Computed values

low-density amorphous InGaZnO<sub>4</sub> (5.24 g/cm³), O atom (bonded to 3 Ga; 3.04 Å from the defect) at an O vacancy with one H 3.9 Å away (charge -1; as H on metal; the missing O was bonded to 2 In and 1 Ga; the metals nearest to the vacant site are In at 1.6 Å, In at 2.0 Å, In at 2.9 Å, In at 3.5 Å and Ga at 3.5 Å); HSE06 on r²SCAN geometries (remark: such values missed their lab check; a learned potential made the glass; metals trap two of the electrons, and in HSE06 such forms are almost never as stable as charge +1); ¹⁷O quadrupole coupling constant (C_Q): 5.89 MHz
amorphous In-Ga-Zn oxide (In:Ga:Zn = 1:1:2), O atom (bonded to 2 In and 2 Zn; 3.68 Å from the defect) at an O vacancy holding two H (charge +2; as one H on metal and a hydroxyl; the missing O was bonded to 1 Ga and 2 Zn; nearest metals Ga at 1.9 Å, Zn at 2.0 Å, Zn at 2.5 Å, Ga at 3.3 Å and Zn at 3.4 Å); r2SCAN (remark: such values missed their lab check; a learned potential made the glass); ¹⁷O quadrupole coupling constant (C_Q): 3.38 MHz; electric-field-gradient (EFG) asymmetry η: 0.61